With r2SCAN, we obtain for Ni7PtAl4 in Pm a mean nearest-neighbour (NN) distance of nickel for a coordination number of 12 of 2.558 Å and a mean nearest-neighbour (NN) distance of platinum for a coordination number of 12 of 2.595 Å. With PBEsol, we obtain for Mn6Fe3Co2Ni intermetallic in Cm a mean nearest-neighbour (NN) distance of nickel for a coordination number of 12 of 2.434 Å and a mean nearest-neighbour (NN) distance of cobalt for a coordination number of 12 of 2.421 Å. Calculations on TaMnNiRh5 intermetallic in Pmmm with r2SCAN yield a mean nearest-neighbour (NN) distance of nickel for a coordination number of 12 of 2.677 Å. With r2SCAN, we obtain for Co21Ni2Pt intermetallic in Immm a mean nearest-neighbour (NN) distance of nickel for a coordination number of 12 of 2.476 Å. With r2SCAN, we obtain for the platinum iron nickel silicide Pt2FeNi2Si2 in C2/m a mean nearest-neighbour (NN) distance of nickel for a coordination number of 12 of 2.606 Å and a mean nearest-neighbour (NN) distance of iron for a coordination number of 12 of 2.647 Å. With PBEsol, we obtain for Fe2PtCo4Ni2 intermetallic in C2/m a mean nearest-neighbour (NN) distance of nickel for a coordination number of 12 of 2.491 Å and a mean nearest-neighbour (NN) distance of cobalt for a coordination number of 12 of 2.505 Å. Calculations on FeNi5Pt8In2 in Fmmm with r2SCAN yield a mean nearest-neighbour (NN) distance of nickel for a coordination number of 12 of 2.715 Å. Calculations on Fe5Co3Ni2 intermetallic in C2/m with r2SCAN yield a mean nearest-neighbour (NN) distance of nickel for a coordination number of 12 of 2.553 Å. With r2SCAN, we obtain for the nickel platinum titanium silicide Ni2Pt2TiSi3 in P2 a mean nearest-neighbour (NN) distance of nickel for a coordination number of 12 of 2.662 Å and a mean nearest-neighbour (NN) distance of platinum for a coordination number of 12 of 2.671 Å. Calculations on Fe8Pt2NiPd intermetallic in C2/m with PBEsol yield a mean nearest-neighbour (NN) distance of nickel for a coordination number of 12 of 2.589 Å and a mean nearest-neighbour (NN) distance of palladium for a coordination number of 12 of 2.614 Å. Calculations on Fe3Ni3Pd2 intermetallic in Cmmm with PBEsol yield a mean nearest-neighbour (NN) distance of nickel for a coordination number of 12 of 2.562 Å. Calculations on Co4Pt4NiRh5 intermetallic in Pm with PBEsol yield a mean nearest-neighbour (NN) distance of nickel for a coordination number of 12 of 2.614 Å and a mean nearest-neighbour (NN) distance of rhodium for a coordination number of 12 of 2.656 Å. With r2SCAN, we obtain for Hf4Cu11Ni in Cm a mean nearest-neighbour (NN) distance of nickel for a coordination number of 12 of 2.676 Å and a mean nearest-neighbour (NN) distance of copper for a coordination number of 12 of 2.691 Å. With r2SCAN, we obtain for NiPt3Ag2Cu2Al8 in Fmm2 a mean nearest-neighbour (NN) distance of nickel for a coordination number of 12 of 2.729 Å. With r2SCAN, we obtain for Pt2CoNi3Cu6 intermetallic in Cm a mean nearest-neighbour (NN) distance of nickel for a coordination number of 12 of 2.556 Å and a mean nearest-neighbour (NN) distance of cobalt for a coordination number of 12 of 2.560 Å. With PBEsol, we obtain for Fe4Pt3Ni2 intermetallic in C2/m a mean nearest-neighbour (NN) distance of nickel for a coordination number of 12 of 2.603 Å. With r2SCAN, we obtain for ZrNi6Pt2 intermetallic in Immm a mean nearest-neighbour (NN) distance of nickel for a coordination number of 12 of 2.615 Å. With PBEsol, we obtain for Ru6Co6Cu3Ni intermetallic in Fmm2 a mean nearest-neighbour (NN) distance of nickel for a coordination number of 12 of 2.542 Å. With r2SCAN, we obtain for Fe3Pt6Mn2Ni intermetallic in C2/m (remark: not the ground state) a mean nearest-neighbour (NN) distance of nickel for a coordination number of 12 of 2.701 Å and a mean nearest-neighbour (NN) distance of manganese for a coordination number of 12 of 2.735 Å. With r2SCAN, we obtain for MnCo2Ni2Pt3 intermetallic in Cm a mean nearest-neighbour (NN) distance of nickel for a coordination number of 12 of 2.636 Å and a mean nearest-neighbour (NN) distance of platinum for a coordination number of 12 of 2.655 Å. Calculations on Ta2RuCoNi4 intermetallic in Cmmm with r2SCAN yield a mean nearest-neighbour (NN) distance of nickel for a coordination number of 12 of 2.597 Å. With PBEsol, we obtain for MnFe4Ni2Ga intermetallic in Amm2 (remark: doubtful) a mean nearest-neighbour (NN) distance of nickel for a coordination number of 12 of 2.496 Å. With PBEsol, we obtain for Co3Cu3Ni2 intermetallic in P2/m a mean nearest-neighbour (NN) distance of nickel for a coordination number of 12 of 2.478 Å and a mean nearest-neighbour (NN) distance of copper for a coordination number of 12 of 2.480 Å. With PBEsol, we obtain for Co2NiPd5 intermetallic in P2/m a mean nearest-neighbour (NN) distance of nickel for a coordination number of 12 of 2.681 Å and a mean nearest-neighbour (NN) distance of palladium for a coordination number of 12 of 2.661 Å.